Simulation summary

A nanosheet of Ga₂TeSe in R3m, no. 160 (1 ML) was studied in HSE06 (remark: doubtful), where its ionization potential (IP) equals 5.5 eV.

A neutral Li interstitial in Al2AsP in P3m1 (36-atom cell) was studied in PBE, where its largest displacement magnitude among host-lattice atoms equals 0.119 Å.